compound; space group; theory; remark; result
KMgAs; P4/nmm; r2SCAN; -; "κ_lat along the a axis at 300 K from the phonon Boltzmann equation in r2SCAN 5.76 W/mK; r2SCAN lattice thermal conductivity κL in the b direction at 300 K from the phonon Boltzmann equation 5.76 W/mK; c-axis lattice thermal conductivity at 300 K from the Boltzmann transport equation with r2SCAN 1.88 W/mK; cutoff MFP giving half of the total lattice thermal conductivity at 300 K by the BTE with the r2SCAN meta-GGA 22.2 nm; κL (avg., isotopically pure, 300 K, r2SCAN-BTE) 4.54 W/mK; proportion of heat-carrying phonon scattering due to four-phonon interactions in an r2SCAN BTE calculation at 300 K 12.2 %"
elpasolite-type Rb2NaAlF6; -; r2SCAN; -; "κ_lat along the a axis at 300 K from the phonon Boltzmann equation in r2SCAN 2.93 W/mK; r2SCAN lattice thermal conductivity κL in the b direction at 300 K from the phonon Boltzmann equation 2.93 W/mK; c-axis lattice thermal conductivity at 300 K from the Boltzmann transport equation with r2SCAN 2.93 W/mK; cutoff MFP giving half of the total lattice thermal conductivity at 300 K by the BTE with the r2SCAN meta-GGA 22.3 nm; κL (avg., isotopically pure, 300 K, r2SCAN-BTE) 2.94 W/mK; proportion of heat-carrying phonon scattering due to four-phonon interactions in an r2SCAN BTE calculation at 300 K 16.8 %"
chalcopyrite magnesium silicon phosphide; I-42d; r2SCAN+rVV10; -; "κ_lat along the a axis at 300 K from the phonon Boltzmann equation in r2SCAN 25.84 W/mK; r2SCAN lattice thermal conductivity κL in the b direction at 300 K from the phonon Boltzmann equation 25.84 W/mK; c-axis lattice thermal conductivity at 300 K from the Boltzmann transport equation with r2SCAN 24.73 W/mK; cutoff MFP giving half of the total lattice thermal conductivity at 300 K by the BTE with the r2SCAN meta-GGA 185.0 nm; κL (avg., isotopically pure, 300 K, r2SCAN-BTE) 26.05 W/mK; proportion of heat-carrying phonon scattering due to four-phonon interactions in an r2SCAN BTE calculation at 300 K 7.1 %"
Be2PbGeSb4; I-4; r2SCAN; "without scattering by electrons; metallic, and in good metals electrons carry most of the heat; the lattice part leaves out scattering by electrons, so may be too high"; "κ_lat along the a axis at 300 K from the phonon Boltzmann equation in r2SCAN 14.42 W/mK; r2SCAN lattice thermal conductivity κL in the b direction at 300 K from the phonon Boltzmann equation 14.42 W/mK; c-axis lattice thermal conductivity at 300 K from the Boltzmann transport equation with r2SCAN 10.94 W/mK; κL (avg., isotopically pure, 300 K, r2SCAN-BTE) 13.46 W/mK; κL along the highest-κ direction at 300 K (r2SCAN, BTE) 14.42 W/mK"
LiBC (lithium borocarbide); P63/mmc; r2SCAN; -; "κ_lat along the a axis at 300 K from the phonon Boltzmann equation in r2SCAN 129.39 W/mK; r2SCAN lattice thermal conductivity κL in the b direction at 300 K from the phonon Boltzmann equation 129.39 W/mK; c-axis lattice thermal conductivity at 300 K from the Boltzmann transport equation with r2SCAN 27.11 W/mK; cutoff MFP giving half of the total lattice thermal conductivity at 300 K by the BTE with the r2SCAN meta-GGA 40.9 nm; κL (avg., isotopically pure, 300 K, r2SCAN-BTE) 108.19 W/mK; proportion of heat-carrying phonon scattering due to four-phonon interactions in an r2SCAN BTE calculation at 300 K 11.0 %"
Pt2Sc2O7; Fd-3m; r2SCAN; -; "κ_lat along the a axis at 300 K from the phonon Boltzmann equation in r2SCAN 16.65 W/mK; r2SCAN lattice thermal conductivity κL in the b direction at 300 K from the phonon Boltzmann equation 16.65 W/mK; c-axis lattice thermal conductivity at 300 K from the Boltzmann transport equation with r2SCAN 16.65 W/mK; cutoff MFP giving half of the total lattice thermal conductivity at 300 K by the BTE with the r2SCAN meta-GGA 186.6 nm; κL (avg., isotopically pure, 300 K, r2SCAN-BTE) 16.68 W/mK; proportion of heat-carrying phonon scattering due to four-phonon interactions in an r2SCAN BTE calculation at 300 K 5.0 %"
Cs2HfTe3O12; R-3m; r2SCAN; -; "κ_lat along the a axis at 300 K from the phonon Boltzmann equation in r2SCAN 5.08 W/mK; r2SCAN lattice thermal conductivity κL in the b direction at 300 K from the phonon Boltzmann equation 5.08 W/mK; c-axis lattice thermal conductivity at 300 K from the Boltzmann transport equation with r2SCAN 4.89 W/mK; cutoff MFP giving half of the total lattice thermal conductivity at 300 K by the BTE with the r2SCAN meta-GGA 23.6 nm; κL (avg., isotopically pure, 300 K, r2SCAN-BTE) 5.05 W/mK; proportion of heat-carrying phonon scattering due to four-phonon interactions in an r2SCAN BTE calculation at 300 K 15.3 %"
Mg2ZnS3; Cc; r2SCAN+rVV10; -; "κ_lat along the a axis at 300 K from the phonon Boltzmann equation in r2SCAN 13.42 W/mK; r2SCAN lattice thermal conductivity κL in the b direction at 300 K from the phonon Boltzmann equation 11.56 W/mK; c-axis lattice thermal conductivity at 300 K from the Boltzmann transport equation with r2SCAN 13.57 W/mK; cutoff MFP giving half of the total lattice thermal conductivity at 300 K by the BTE with the r2SCAN meta-GGA 111.8 nm; κL (avg., isotopically pure, 300 K, r2SCAN-BTE) 13.21 W/mK; proportion of heat-carrying phonon scattering due to four-phonon interactions in an r2SCAN BTE calculation at 300 K 8.2 %"